First-principles data

At the optB88-vdW//r2SCAN+rVV10 level, the reaction [C5H7O2]* + HfCpCl3 → Cl* + [C5H7O2]Hf(C5H5)Cl2* (HfCpCl3 = trichloro(cyclopentadienyl)hafnium) at a full inhibitor layer of acetylacetone (enol) (bound by Hacac + OH* → C5H7O2* + H2O; 3.3 per nm²), less one molecule per cell, on amorphous HfO2 with 6.7 OH per nm² (1.19 nm² cell) (remark: not checked against measurements; a higher saddle may lie on the way; an unconfirmed saddle; one patch of a glass that a learned potential made) shows an ETS − E(separated reactants) of 0.37 eV and a ΔE‡ (from the adsorbed state) of 1.05 eV.
At the transition-state theory on r2SCAN+rVV10 level, the reaction [C2H5S2]* + Ru(tmm)(CO)3 → [C2H5S2]Ru(tmm)(CO)2* + CO (Ru(tmm)(CO)3 = tricarbonyl(trimethylenemethane)ruthenium) at a full inhibitor layer of 1,2-ethanedithiol (bound by ethanedithiol → C2H5S2* + ½ H2; 3.2 per nm²) on bare ruthenium(0001) (A = 1.57 nm², P = 10 Pa) (remark: not checked against measurements; a spectator ligand has slipped on or left its metal; from a constrained structure, not a true saddle; the top may be a constrained point on the way into the layer; with estimated vibrations) shows a log₁₀ of the net reaction rate per surface site (s⁻¹) at 150 °C, side reactions ignored of -12.9, a log₁₀ of the net reaction rate per surface site (s⁻¹) at 250 °C, side reactions ignored of -10.7 and a log₁₀ of the net reaction rate per surface site (s⁻¹) at 350 °C, side reactions ignored of -9.2.
According to optB88-vdW//r2SCAN+rVV10, the reaction Mo(CO)6 → Mo(CO)6* (between the inhibitors) at a full inhibitor layer of (dimethylamino)dimethyl(octyl)silane (bound by SiMe2(nOct)(NMe2) → SiC11H26N* + CH3*; 1.3 per nm²) on bare tungsten(110) (supercell area of 1.48 nm²) (remark: not checked against measurements; the inhibitors move aside, over an unknown barrier; the top may be a constrained point on the way into the layer) has an ETS − E(separated reactants) of -0.15 eV and a ΔE‡ (from the adsorbed state) of 0.69 eV.
At the transition-state theory on optB88-vdW//r2SCAN+rVV10 level, bis(cyclopentadienyl)nickel adsorbed on a full inhibitor layer of butanethiol (bound by BuSH → C4H9S* + ½ H2; 5.6 per nm²) on clean (100) surface of TiN (A = 1.78 nm², P = 10 Pa) (remark: not checked against measurements; the reference layer relaxed to a lower form; with estimated vibrations) shows a log₁₀ of the equilibrium fractional surface coverage of the undissociated molecule at 250 °C, reactions excluded of -8.4.